Calculated properties

1. gas-phase abstraction WH2Cp2 + NH2 → WHCp2 + NH3: r2SCAN-D4//ωB97X-D3(BJ) (remark: the same calculation in ωB97M-V missed its lab check on transition metals' reaction enthalpies; strong spin-orbit coupling is left out) molar reaction enthalpy ΔrH at T = 298 K -129.1 kJ mol⁻¹
2. gas-phase reaction RhCl(PF₃)₂ + CH₃OH → Rh(CH₃O)(PF₃)₂ + HCl: collision-limit rate theory on CCSD(T)//ωB97X-D3(BJ) (remark: the same calculation in ωB97M-V missed its lab check on rates; no saddle was found, and the real rate may be far lower) upper bound on log10(k∞/cm³ molecule⁻¹ s⁻¹) at 100 °C -18.9, upper bound on log10(k∞/cm³ molecule⁻¹ s⁻¹) at 200 °C -17.2, upper bound on log10(k∞/cm³ molecule⁻¹ s⁻¹) at 300 °C -16.1, upper bound on log10(k∞/cm³ molecule⁻¹ s⁻¹) at 400 °C -15.2